According to vdW-DF2, orthorhombic Ta2O5 (tantalum pentoxide) (Cmmm) has an energy relative to the I4/mmm phase of -146.2 meV per atom.
At the LDA level, cubic HgI (mercurous iodide) (Fm-3m) (remark: doubtful: it includes the strain energy of another functional's geometry) shows an energy relative to the I4/mmm phase of 140.9 meV per atom.
At the SevenNet-l3i5+D3(BJ) (machine-learned potential) level, monoclinic Nb2O5 (niobium pentoxide) (P2/m) shows an energy relative to the I4/mmm phase of -137.7 meV per atom.
At the AM05 level, cubic AgNaO (F-43m) (remark: doubtful: it includes the strain energy of another functional's geometry) shows an energy relative to the I4/mmm phase of 325.5 meV per atom.
According to PBEsol, calcium carbide-II (C2/c) has an energy relative to the I4/mmm phase of -5.13 meV per atom.
At the rigid-ion Morse (force field) level, α-cristobalite silica (P41212) shows an energy relative to the I4/mmm phase of -39.54 meV per atom.
According to rSCAN, Cu (copper) (remark: doubtful: it includes the strain energy of another functional's geometry) has an energy relative to the I4/mmm phase of -39.04 meV per atom.
According to revPBE, rutile vanadium dioxide (remark: doubtful: it includes the strain energy of another functional's geometry) has an energy relative to the I4/mmm phase of 101.0 meV per atom.